We ran r2SCAN on rhombohedral Al7GaN4Sb4 (space group R3m, no. 160) and found that its density of states within about 0.4 eV of the Fermi level is 0.266 states/eV per atom.

When monoclinic V-Mo compound V5Mo (space group P2/m, no. 10) is calculated with r2SCAN+rVV10, the density of states within about 0.4 eV of the Fermi level is 1.309 states/eV per atom.

We ran PBEsol on trigonal niobium tungsten titanium oxide (NbWTiO9) (space group P3m1, no. 156) (remark: doubtful: the cell isn't fully relaxed) and found that its density of states within about 0.4 eV of the Fermi level is 0.634 states/eV per atom, its spin polarisation near the Fermi level is -4.01 % and its largest spin moment on one atom is 0.232 μB.

We ran LDA on cubic zirconium phosphide (ZrP) (space group Fm-3m, no. 225) and found that its density of states within about 0.4 eV of the Fermi level is 0.446 states/eV per atom.

When cubic Pt-Al-Sn compound PtAlSn (space group F-43m, no. 216) is calculated with LDA (remark: doubtful), the density of states within about 0.4 eV of the Fermi level is 0.375 states/eV per atom.

We ran r2SCAN on Ce2Mn2SiGe (space group P4mm) and found that its density of states within about 0.4 eV of the Fermi level is 1.735 states/eV per atom, its highest zone-centre vibration of the computed cell is 354.3 cm⁻¹ and its energy of mixing from CeMnSi and CeMnGe in the P4/nmm structure is 2.27 meV/atom.

We ran SG4 on tetragonal Pb2Sn4SiC (space group I-4, no. 82) and found that its density of states within about 0.4 eV of the Fermi level is 0.227 states/eV per atom and its energy of mixing from Sn2PbSi and Sn2PbC in the I-42d structure is 0.296 meV/atom.

We ran HSE06 on tetragonal Mg2BC2 (space group I4/mmm, no. 139) and found that its density of states within about 0.4 eV of the Fermi level is 0.163 states/eV per atom and its highest zone-centre vibration of the computed cell is 1492 cm⁻¹.

When orthorhombic Y-Pt-Zn compound YPt2Zn3 (space group Cmmm, no. 65) is calculated with r2SCAN+SOC, the density of states within about 0.4 eV of the Fermi level is 0.441 states/eV per atom.

When orthorhombic ruthenium germanide (RuGe) (space group Pnma, no. 62) is calculated with r2SCAN+rVV10, the density of states within about 0.4 eV of the Fermi level is 0.732 states/eV per atom.

We ran WC on orthorhombic lead germanide (Pb3Ge5) (space group Pmm2, no. 25) and found that its density of states within about 0.4 eV of the Fermi level is 0.215 states/eV per atom.

We ran HISS+SOC on monoclinic La6AsP3Se2 (space group C2, no. 5) ((100) plane strained biaxially by +2.4%) and found that its density of states within about 0.4 eV of the Fermi level is 0.275 states/eV per atom, its energy relative to the unstrained cell is 12.98 meV/atom and its mean in-plane stress, positive in tension is 3.013 GPa.

We ran AM05 on monoclinic Rh-Co compound Rh4Co (space group C2/m, no. 12) and found that its density of states within about 0.4 eV of the Fermi level is 1.344 states/eV per atom, its spin polarisation near the Fermi level is -6.73 % and its largest spin moment on one atom is 1.679 μB.

We ran vdW-DF3-opt1 on orthorhombic strontium palladium silver germanide (SrPdAgGe2) (space group F222, no. 22) and found that its density of states within about 0.4 eV of the Fermi level is 0.450 states/eV per atom.

We ran PBEsol+SOC on tetragonal La-Y-Ag compound LaY3Ag2 (space group P4/mmm, no. 123) and found that its density of states within about 0.4 eV of the Fermi level is 1.106 states/eV per atom.

When monoclinic MgTeSe4 (space group P2/c, no. 13) is calculated with vdW-DF2, the density of states within about 0.4 eV of the Fermi level is 0.575 states/eV per atom.

When ZrTa2SiC2 (space group P63mc) (on the lattice of ZrTa2AlC2) is calculated with HISS, the density of states within about 0.4 eV of the Fermi level is 0.298 states/eV per atom.

We ran AM05 on TaNb3AsP3 (space group Cm) and found that its density of states within about 0.4 eV of the Fermi level is 0.251 states/eV per atom.

We ran HSE06 on monoclinic Mn-Pd-Pt-Ni compound Mn3Pd2PtNi6 (space group C2/m, no. 12) (remark: doubtful: the cell isn't fully relaxed) and found that its density of states within about 0.4 eV of the Fermi level is 0.339 states/eV per atom, its spin polarisation near the Fermi level is -32.51 %, its largest spin moment on one atom is 4.280 μB and its energy of mixing from MnPtNi2 and MnPdNi2 in the P4/mmm structure is 5.007 meV/atom.

When Sc6Zn2HgAl3 (space group Cmmm) is calculated with PBEsol, the density of states within about 0.4 eV of the Fermi level is 0.660 states/eV per atom, the shear modulus (Hill average) is 42.79 GPa, the Young's modulus (Hill average) is 109.6 GPa, the highest zone-centre vibration of the computed cell is 307.3 cm⁻¹, the energy of mixing from Sc2ZnAl and Sc2HgAl in the P4/mmm structure is 5.972 meV/atom and the Poisson's ratio (Hill average) is 0.281.

When B2 RuV (space group Pm-3m, no. 221) is calculated with AM05, the density of states within about 0.4 eV of the Fermi level is 1.665 states/eV per atom.

We ran PBEsol on Sc3Hf2AlRh6 (space group Immm) and found that its density of states within about 0.4 eV of the Fermi level is 0.585 states/eV per atom.

We ran r2SCAN+SOC on tetragonal Bi3SnIn2Au4Sb2 (space group I-42m, no. 121) and found that its density of states within about 0.4 eV of the Fermi level is 0.402 states/eV per atom and its energy of mixing from Au2InSn2Sb and Au2InBi2Sb in the P-4m2 structure is -5.326 meV/atom.

When Zn7STe6 (space group R-3m) is calculated with PBEsol (remark: doubtful), the density of states within about 0.4 eV of the Fermi level is 0.363 states/eV per atom.